Computed values

r2SCAN+rVV10 predicts that chalcopyrite CuAlS2 (space group I-42d) has an incompressibility of 91 GPa. Experiment gives it a bulk modulus of 94 GPa (chalcopyrite).
DFT (r2SCAN) predicts that a (210) slab of pyrite-type SiO2 has an IP of 7.4 eV. When SiO2 (amorphous) is measured, the ionisation energy is 9.4 eV.
DFT (r2SCAN) predicts that U6Co (space group I4/mcm) has a theoretical density of 18.32 g cm⁻³, a decomposition energy (negative if stable) of 40 meV/atom, a crystal binding energy relative to isolated atoms of 5.36 eV/atom and a DOS(EF) of 1.64 per eV per atom. As measured, it has a density of 17.7 g/cm³.
a search for hops corrected in HSE06 (with a learned potential, which alone relaxed some or all structures) gives LiNbO3-type PbNiO3 (ion: O, by: vacancy, directions: 3) (remark: here with no correction for the supercell's size) a V_O diffusion barrier E_mig for transport in all three directions at the HSE06 level of 0.93 eV.
hybrid DFT (HSE06) predicts that Ca7BeV4O12 (space group P3m1) (remark: the magnetic order is undecided) has a magnetic moment per atom of 0.0 μ_B/atom.
hybrid DFT (HSE06) predicts that cubic BaF2 (space group Fm-3m) has a theoretical direct band gap of 8.88 eV. In experiments on it, the smallest direct gap is 11.0 eV (fluorite, single crystal, Γ15-Γ1 interband transition, above exciton peak, reflection spectra).
DFT (r2SCAN) gives W3Ge (space group P4/nmm) a shear modulus μ of 162 GPa and a Young's modulus of 402 GPa.
hybrid DFT (HSE06) gives Ga2Ge2O7 (space group C2/c) a theoretical direct band gap of 4.79 eV.